When the gas-phase reaction ZrCl3(SH) → ZrCl3 + SH is calculated with PBE0-D3(BJ) (remark: not checked against measurements), the bond dissociation enthalpy, ΔH_298 is 359.4 kJ mol⁻¹ and the reaction entropy ΔSr (298 K, 1 bar) is 136 J/(mol K).

When the gas-phase reaction SeH(OSiMe3) → SeH + OSiMe3 is calculated with ωB97M(2)//PBE0-D3(BJ) (remark: not checked against measurements), the bond dissociation enthalpy, ΔH_298 is 270.1 kJ mol⁻¹.

When the gas-phase reaction Pd(hfac)2 → Pd(hfac) + hfac (hfac: hexafluoroacetylacetonato) is calculated with ωB97M-V//PBE0-D3(BJ) (remark: not checked against measurements; the functionals disagree widely), the bond dissociation enthalpy, ΔH_298 is 324.1 kJ mol⁻¹, the G(products) − G(reactants) at 298 K and 1 bar is 249 kJ mol⁻¹, the G(products) − G(reactants) at 500 K and 1 bar is 196 kJ mol⁻¹ and the G(products) − G(reactants) at 700 K and 1 bar is 144 kJ mol⁻¹.

We ran ωB97M-V//PBE0-D3(BJ) on the gas-phase reaction HfCp(OH)3 → HfCp(OH)2 + OH (remark: not checked against measurements) and found that its bond dissociation enthalpy, ΔH_298 is 514.8 kJ mol⁻¹, its G(products) − G(reactants) at 298 K and 1 bar is 473 kJ mol⁻¹, its G(products) − G(reactants) at 500 K and 1 bar is 444 kJ mol⁻¹ and its G(products) − G(reactants) at 700 K and 1 bar is 417 kJ mol⁻¹.